Calculated properties

luzonite Ga0.75Al0.25As (P-43m), cobalt atom occupying a gallium lattice site, atomically ordered alloy / DFT-r2SCAN / distance between Co and its nearest neighbor As in the -1 charge state 2.38 Å / Co off-site displacement, q = -1 0.00 Å